DFT results

## cubic NiPSi (space group F-43m, #216)
WC results
mean density of states in a window of roughly ±0.2 eV centred on E$_{F}$: 0.579 states/eV per atom
average v$_{F}$: 5.342 10⁵ m/s

## orthorhombic NbPt$_{2}$Rh$_{2}$TaZn$_{2}$ (space group C222, #21)
PBEsol results
mean density of states in a window of roughly ±0.2 eV centred on E$_{F}$: 0.374 states/eV per atom
Hill-averaged shear modulus G$_{H}$: 82.09 GPa
Young's modulus (Voigt–Reuss–Hill average): 221.2 GPa
Voigt-Reuss-Hill Poisson ratio ν$_{VRH}$: 0.347
longitudinal wave velocity of the polycrystalline aggregate: 4.968 km s⁻¹
transverse wave speed c$_{T}$ in a polycrystalline solid: 2.405 km s⁻¹

## LiBaTlSb2 (space group I-4m2)
r²SCAN results
mean density of states in a window of roughly ±0.2 eV centred on E$_{F}$: 0.166 states/eV per atom

## rhombohedral B$_{2}$O$_{6}$SrTl (space group R-3, #148)
HSE06 results
mean density of states in a window of roughly ±0.2 eV centred on E$_{F}$: 0.404 states/eV per atom

## hexagonal Cu$_{3}$In (space group P6$_{3}$/mmc, #194)
MS-B86bl results
mean density of states in a window of roughly ±0.2 eV centred on E$_{F}$: 0.306 states/eV per atom

## VW3 (space group P4/mmm)
r²SCAN results
mean density of states in a window of roughly ±0.2 eV centred on E$_{F}$: 0.357 states/eV per atom
average v$_{F}$: 7.244 10⁵ m/s
ħω_p (directional average): 6.465 eV
bare in-plane plasma frequency ω$_{p}$,ab: 6.398 eV
ħω_p,c: 6.597 eV
direction-averaged ρλ: 10.56 10⁻¹⁶ Ω m²

## B19′ NiTi, +3.6% shear strain between [100] and [010]
HSE06 results
mean density of states in a window of roughly ±0.2 eV centred on E$_{F}$: 0.272 states/eV per atom
average v$_{F}$: 3.970 10⁵ m/s
strain-induced change in total energy: 5.391 meV atom⁻¹
stress in shear: 3.481 GPa

## rhombohedral Al$_{3}$LaPt$_{4}$ (space group R-3m, #166), +2.25% biaxial strain in the (11-20) plane, other dimensions held
HSE06 results
mean density of states in a window of roughly ±0.2 eV centred on E$_{F}$: 0.234 states/eV per atom
strain-induced change in total energy: 15.89 meV atom⁻¹
mean biaxial stress (tension positive): 6.039 GPa

## rhombohedral Ba$_{2}$GeLi$_{3}$ (space group R-3m, #166), on the lattice of Ba2Mg3Ge
WC results
mean density of states in a window of roughly ±0.2 eV centred on E$_{F}$: 1.095 states/eV per atom

## orthorhombic AuCdSr$_{2}$ (space group Amm2, #38)
WC results
mean density of states in a window of roughly ±0.2 eV centred on E$_{F}$: 0.650 states/eV per atom
average v$_{F}$: 4.423 10⁵ m/s

## hexagonal BaSbSi (space group P-6m2, #187), on the lattice of BaGeSi
r²SCAN results
mean density of states in a window of roughly ±0.2 eV centred on E$_{F}$: 0.444 states/eV per atom
ħω_p (directional average): 5.823 eV
bare in-plane plasma frequency ω$_{p}$,ab: 6.778 eV
ħω_p,c: 3.139 eV
direction-averaged ρλ: 13.66 10⁻¹⁶ Ω m²
ρ$_{0λ}$ within the basal plane: 10.50 10⁻¹⁶ Ω m²

## tetragonal LaNPtSi (space group P4/nmm, #129)
r2SCAN+SOC results
mean density of states in a window of roughly ±0.2 eV centred on E$_{F}$: 0.389 states/eV per atom

## HfVW2 (space group Cmmm), on the lattice of NbVW2
r2SCAN+rVV10 results
mean density of states in a window of roughly ±0.2 eV centred on E$_{F}$: 0.899 states/eV per atom
average v$_{F}$: 4.370 10⁵ m/s

## tetragonal AlMgZr$_{2}$ (space group P4/mmm, #123)
HSE12s results
mean density of states in a window of roughly ±0.2 eV centred on E$_{F}$: 0.522 states/eV per atom
average v$_{F}$: 5.392 10⁵ m/s

## trigonal As$_{5}$P$_{3}$ (space group P3m1, #156), +3% uniaxial strain along [11-20], other dimensions held
HISS+SOC results
mean density of states in a window of roughly ±0.2 eV centred on E$_{F}$: 0.048 states/eV per atom

## triclinic Al$_{7}$Cu (space group P-1, #2)
SCAN results
mean density of states in a window of roughly ±0.2 eV centred on E$_{F}$: 0.336 states/eV per atom